* TiMo2AlCo8 in #156: EAM (force field) softest optical mode frequency at q = 0 (negative if unstable) 42.47 cm-1
* Fe3Li in #221: DFT-PBEsol softest optical mode frequency at q = 0 (negative if unstable) 240.2 cm-1
* ordered Mg0.25Cd0.5Zn0.25S in #156: DFT-PBEsol softest optical mode frequency at q = 0 (negative if unstable) 33.76 cm-1, average high-frequency dielectric constant 5.566, direction-averaged n(0) 2.359
* Ge2ZrSnO6 in #160, at 3 GPa: DFT-PBEsol softest optical mode frequency at q = 0 (negative if unstable) 65.55 cm-1, average high-frequency dielectric constant 4.991, direction-averaged n(0) 2.234, optical anisotropy Δn (ne − no) -0.066
* Cs2PtBr3F3 in #42: DFT-PBEsol softest optical mode frequency at q = 0 (negative if unstable) -35.57 cm-1, average high-frequency dielectric constant 3.118, direction-averaged n(0) 1.766
* Pb3ZrSn2O9 in #25: SevenNet-l3i5 (machine-learned potential) softest optical mode frequency at q = 0 (negative if unstable) -57.89 cm-1
* Sc4InAlN6 in #12, -1% uniaxial strain along [001]: DFT-r2SCAN softest optical mode frequency at q = 0 (negative if unstable) 132.1 cm-1, average high-frequency dielectric constant 8.140, direction-averaged n(0) 2.853
* ordered Cd0.5Zn0.5CuO2 in #25: MACE-MPA-0 (machine-learned potential) softest optical mode frequency at q = 0 (negative if unstable) -148.5 cm-1